DFT results

Formula, Space group, Case, Method, Remark, Overall energy of reaction per atom etched [eV]
periodic bulk crystal of LaCl3, P63/m, etch reaction LaCl3(s) + NMe3(g) → LaCl3(NMe3)(g), r²SCAN+rVV10, -, 2.01
amorphous GaF3 (a-GaF3), -, "reaction Ga* + 3 F* + 2 C2H6(g) → Ga vacancy + GaF(C2H5)2(g) + 2 HF(g) at a top Ga atom (originally bonded to 5 F), periodic surface cell, 1.39 nm² in area", ωB97M-V//r²SCAN+rVV10, r2SCAN+rVV10 missed its lab check on which materials etch; one site of one small amorphous model, 4.61
bare hexagonal La2O3(0001), -, "reaction La* + 3 HCl(g) + TMEDA(g) → La vacancy holding 3 H + LaCl3(TMEDA)(g) (TMEDA = tetramethylethylenediamine) at a top La atom (originally bonded to 6 O), 1.20 nm² cell", rev-vdW-DF2//r²SCAN+rVV10, not checked against measurements, -2.94
bare CaO(100), -, "reaction Ca* + 2 HCOOH(g) → Ca vacancy holding 2 H + Ca(HCOO)2(g) at a top Ca atom (originally bonded to 5 O), 1.37 nm² cell", r²SCAN+rVV10, this method missed its lab check on which materials etch, -0.21
(-111) surface of β-ZrF4, -, "reaction Zr* + 4 F* + 4 C2H6(g) → Zr vacancy + Zr(C2H5)4(g) + 4 HF(g) at a top Zr atom (originally bonded to 6 F), periodic surface cell, 1.80 nm² in area", r²SCAN+rVV10, this method missed its lab check on which materials etch, 13.04
periodic bulk crystal of CdF2, Fm-3m, etch reaction CdF2(s) + 2 C2H6(g) → Cd(C2H5)2(g) + 2 HF(g), rev-vdW-DF2//r²SCAN+rVV10, only r2SCAN+rVV10 has a lab check's verdict, 4.09
α-AlF3(01-12) with one added AlF3 unit, -, "reaction Al* + 3 F* + DME(g) → AlF3(DME)(g) (DME = 1,2-dimethoxyethane) at the added Al atom (originally bonded to 5 F), 1.92 nm² cell", ωB97M-V//r²SCAN+rVV10, not checked against measurements, 1.61
"fluorinated α-Al2O3(0001), θ(F) = 10.2 nm⁻²", -, "reaction Al* + 3 F* + Hdmae(g) → Al vacancy + AlF2(dmae)(g) + HF(g) (dmae = 2-dimethylaminoethoxide) at a top Al atom (originally bonded to 3 F and 3 O), with surface reconstruction, 1.37 nm² surface cell", ωB97M-V//r²SCAN+rVV10, "r2SCAN+rVV10 missed its lab check on which materials etch; the surface has many rebuilt forms, and lower ones may exist", 3.76
"chlorinated monoclinic HfO2(-111), with 9.2 Cl per nm²", -, "reaction Hf* + 4 Cl* + 4 CF3COOH(g) → Hf vacancy + Hf(CF3COO)4(g) + 4 HCl(g) at a top Hf atom (originally bonded to 4 O and 3 Cl), 1.31 nm² cell", ωB97M-V//r²SCAN+rVV10, r2SCAN+rVV10 missed its lab check on which materials etch; includes the strain of a crowded layer; may include a rearrangement of the surface, 1.54
periodic bulk crystal of PbF2, Fm-3m, etch reaction PbF2(s) + 2 Hacac(g) → Pb(acac)2(g) + 2 HF(g), HSE06-D3(BJ)//r²SCAN+rVV10, only r2SCAN+rVV10 has a lab check's verdict, 2.12
"fluorinated bixbyite Y2O3(111), F areal density 3.1 × 10¹⁴ cm⁻²", -, "reaction Y* + 3 F* + pyridine(g) → Y vacancy + YF3(py)(g) (py = pyridine) at a top Y atom (originally bonded to 3 O and 3 F), periodic surface cell, 1.94 nm² in area", HSE06-D3(BJ)//r²SCAN+rVV10, not checked against measurements, 7.08
amorphous HfOF2 (a-HfOF2), -, "reaction Hf* + 4 F* + 2 Hacac(g) → Hf vacancy + HfF2(acac)2(g) + 2 HF(g) at a top Hf atom (originally bonded to 6 F), periodic surface cell, 1.39 nm² in area", rev-vdW-DF2//r²SCAN+rVV10, r2SCAN+rVV10 missed its lab check on which materials etch; one site of one small amorphous model, 1.90
periodic bulk crystal of MgF2, P42/mnm, etch reaction MgF2(s) + 2 H2O(g) → Mg(OH)2(g) + 2 HF(g), HSE06-D3(BJ)//r²SCAN+rVV10, only r2SCAN+rVV10 has a lab check's verdict, 5.56
HfF4(100), -, "reaction Hf* + 4 F* + Hdmae(g) → Hf vacancy + HfF3(dmae)(g) + HF(g) (dmae = 2-dimethylaminoethoxide) at a top Hf atom (originally bonded to 6 F), 1.52 nm² cell", HSE06-D3(BJ)//r²SCAN+rVV10, r2SCAN+rVV10 missed its lab check on which materials etch, 2.93
fluorinated monoclinic ZrO2(-111) surface at a F coverage of 18.0 nm⁻², -, "reaction Zr* + 4 F* + NMe3(g) → Zr vacancy + ZrF4(NMe3)(g) at a top Zr atom (originally bonded to 6 F; already out on the surface, 6.4 Å from its lattice site), with surface reconstruction, 1.33 nm² surface cell", HSE06-D3(BJ)//r²SCAN+rVV10, "not checked against measurements; the surface has many rebuilt forms, and lower ones may exist; the surface is metastable, as it has a lower form", 1.35
MnCl2 (10-14), -, "reaction Mn* + 2 Cl* + CF3COOH(g) → Mn vacancy + MnCl(CF3COO)(g) + HCl(g) at a top Mn atom (originally bonded to 5 Cl), periodic surface cell, 1.58 nm² in area", RPBE//r²SCAN+rVV10, r2SCAN+rVV10 missed its lab check on which materials etch, 1.40
ZnF2 (101), -, "reaction Zn* + 2 F* + 2 CH4(g) → Zn vacancy + Zn(CH3)2(g) + 2 HF(g) at a top Zn atom (originally bonded to 5 F), periodic surface cell, 1.32 nm² in area", rev-vdW-DF2//r²SCAN+rVV10, r2SCAN+rVV10 missed its lab check on which materials etch, 4.68
periodic bulk crystal of CuCl, F-43m, etch reaction CuCl(s) + CH4(g) → Cu(CH3)(g) + HCl(g), rev-vdW-DF2//r²SCAN+rVV10, only r2SCAN+rVV10 has a lab check's verdict, 3.44
periodic bulk crystal of Ga2O3, C2/m, "etch reaction 1/2 Ga2O3(s) + 3 HCl(g) + DME(g) → GaCl3(DME)(g) + 1.5 H2O(g) (DME = 1,2-dimethoxyethane)", rev-vdW-DF2//r²SCAN+rVV10, only r2SCAN+rVV10 has a lab check's verdict, -1.13
"fluorinated rutile SnO2(110), with 9.3 F per nm²", -, "reaction Sn* + 4 F* + 4 HI(g) → Sn vacancy + SnI4(g) + 4 HF(g) at a top Sn atom (originally bonded to 5 O and 1 F), 1.29 nm² cell", ωB97M-V//r²SCAN+rVV10, r2SCAN+rVV10 missed its lab check on which materials etch; sensitive to the slab's thickness, 3.39
periodic bulk crystal of NiO, Fm-3m, etch reaction NiO(s) + 2 HCl(g) + 2 PMe3(g) → NiCl2(PMe3)2(g) + H2O(g), r²SCAN+rVV10, another spin state is close in energy, -2.27
InF3 (01-12), -, "reaction In* + 3 F* + 3 iPrOH(g) → In vacancy + In(OiPr)3(g) + 3 HF(g) at a top In atom (originally bonded to 6 F), periodic surface cell, 1.17 nm² in area", ωB97M-V//r²SCAN+rVV10, r2SCAN+rVV10 missed its lab check on which materials etch, 5.70
YF3 (010), -, "reaction Y* + 3 F* + 2 CO(g) → Y vacancy + YF3(CO)2(g) at a top Y atom (originally bonded to 8 F), periodic surface cell, 1.66 nm² in area", r²SCAN+rVV10, not checked against measurements, 5.55
periodic bulk crystal of LaF3, P-3c1, etch reaction LaF3(s) + 3 CH3SH(g) → La(SCH3)3(g) + 3 HF(g), rev-vdW-DF2//r²SCAN+rVV10, only r2SCAN+rVV10 has a lab check's verdict, 6.74